an As vacancy near the interface of pseudomorphic In0.5Ga0.5As on InP(001), 9.6 Å into the In0.5Ga0.5As from interface 2, at a site bonded to 2 Ga + 2 In by HSE06 (remark: one site in one model; one charge is only metastable; the defect moves or rebonds away from this site; not converged with the cell's size; this method missed its lab check) -> thermodynamic charge-state transition energy (-2/-3) from the valence band top of InP 1.42 eV, E_CBM(InP) − ε(-2/-3) -0.10 eV
single O vacancy near where Al2O3 meets the In-terminated (001) face of InP, 3.5 Å into the amorphous Al2O3 from interface 1, the upper cation-terminated (001) face of InP against Al2O3, at a site bonded to 3 Al by r²SCAN (remark: one site in one model; one charge is only metastable; includes a wider rearrangement of the stack; a lower structure may be missing; the same calculation in HSE06 missed its lab check) -> thermodynamic charge-state transition energy (+2/+1) from the valence band top of InP 2.15 eV, thermodynamic charge-state transition energy (+2/0) from the valence band top of InP 1.37 eV
single O vacancy near where HfO2 meets the In-terminated (001) face of InP, 2.1 Å into the amorphous HfO2 from interface 1, the upper cation-terminated (001) face of InP against HfO2, at a site bonded to 3 Hf by HSE06 (remark: one site in one model; one charge is only metastable; includes a wider rearrangement of the stack; not converged with the cell's size; a lower structure may be missing; this method missed its lab check) -> thermodynamic charge-state transition energy (+2/+1) from the valence band top of InP 4.16 eV, E_CBM(InP) − ε(+2/+1) -2.84 eV, (+2/+1) charge transition level above the VBM of amorphous HfO2 5.88 eV, depth of the (+2/+1) defect level below the conduction band edge of amorphous HfO2 -0.33 eV